Calculated properties

Within r2SCAN+rVV10, polar Pca2₁ Hf₀.₅Zr₀.₅O₂ containing Y on 6.25% of cation sites together with compensating O-site vacancies on 1.56% of O sites ((111) thin film under -2% biaxial strain, one quasirandom Hf₁₅Zr₁₅Y₂O₆₃ supercell) is found to have a density of 8.191 g/cm³ and an effective polar phonon frequency of 314 cm-1.
wurtzite-structure ZnO containing 4.17 at.% lithium and 4.17 at.% aluminum relative to total cations (σ = 0, single SQS configuration, Zn₄₄Li₂Al₂O₄₈) was studied in r2SCAN+rVV10, where its density equals 5.552 g/cm³, its effective polar phonon frequency (perpendicular to c) equals 408 cm-1 and its effective polar phonon frequency (along c) equals 385 cm-1.
baddeleyite-type (P21/c) Hf₀.₅Zr₀.₅O₂ with 3.12% of O sites left empty and no charge compensation of the vacancies (epitaxially strained to the (111) plane of the polar phase at 0% biaxial strain, in its own lowest-energy orientation, single Hf₁₆Zr₁₆O₆₂ SQS) was studied in r2SCAN+rVV10 (remark: the monoclinic phase is strongly distorted), where its density equals 7.834 g/cm³ and its effective polar phonon frequency equals 274 cm-1.
(Lu, Ta)-codoped t-Hf₀.₅Zr₀.₅O₂ (P42/nmc) with dopants on 12.5% and 12.5% of cation sites, respectively (σ = 0, single SQS configuration, Hf₁₂Zr₁₂Lu₄Ta₄O₆₄) was studied in r2SCAN+rVV10, where its density equals 8.808 g/cm³ and its effective polar phonon frequency equals 223 cm-1.
Within r2SCAN+rVV10, wurtzite-structure GaN containing 25 at.% zinc and 25 at.% titanium relative to total cations (σ = 0, single SQS configuration, Ga₂₄Zn₁₂Ti₁₂N₄₈) is found to have a density of 5.494 g/cm³, an effective polar phonon frequency (perpendicular to c) of 532 cm-1 and an effective polar phonon frequency (along c) of 492 cm-1.
Within r2SCAN+rVV10, wurtzite-structure AlN containing 12.5 at.% beryllium and 12.5 at.% hafnium relative to total cations (σ = 0, single SQS configuration, Al₃₆Be₆Hf₆N₄₈) is found to have a density of 4.532 g/cm³, an effective polar phonon frequency (perpendicular to c) of 609 cm-1 and an effective polar phonon frequency (along c) of 438 cm-1.
Within rev-vdW-DF2, solid Mo(C5Me5)(CH2SiMe3)O2 (CH2SiMe3 has SMILES C[Si](C)(C)[CH2-]) (molecular crystal, space group Pnma, 4 formula units per primitive cell, hypothetical packing copied from the W analogue) is found to have a density of 1.459 g/cm³, a shortest lattice constant of 9.294 Å, a middle lattice constant of 11.935 Å and a longest lattice constant of 14.378 Å.
Within r2SCAN+rVV10, an amorphous Sc₂O₃ network (for a set of 5 structural models, each with 105 atoms) (remark: a learned potential made the glass) is found to have a density of 3.84 g/cm³.
Within r2SCAN+rVV10, tetragonal (P42/nmc) HfO₂:Dy with Dy at a cation-site fraction of 6.25% and compensating V_O at an O-site fraction of 1.56% (σ = 0, single SQS configuration, Hf₃₀Dy₂O₆₃) is found to have a density of 10.475 g/cm³ and an effective polar phonon frequency of 167 cm-1.
ZrO₂, tetragonal, S.G. P42/nmc, 6.25% of cation sites occupied by Si (epitaxially strained to the (001) plane of the polar phase at 0% biaxial strain, in its own lowest-energy orientation, single Zr₃₀Si₂O₆₄ SQS) was studied in r2SCAN+rVV10 (remark: the tetragonal cell is distorted, and is tetragonal only on average), where its density equals 5.860 g/cm³ and its effective polar phonon frequency equals 243 cm-1.
Within r2SCAN+rVV10, the P21/c monoclinic phase of ZrO₂ with Y dopants on 12.5% of cation sites and Ta co-dopants on 12.5% (σ = 0, single SQS configuration, Zr₂₄Y₄Ta₄O₆₄) is found to have a density of 6.341 g/cm³ and an effective polar phonon frequency of 338 cm-1.
Randomly distributed O interstitials in Ni₂Si in #62 (6.2 defects per 100 lattice sites) was studied in PBEsol, where its density equals 7.33 g/cm³ and its volume change from the perfect crystal with as many sites (uncertain by 0.5 points or more) equals 5.4 %.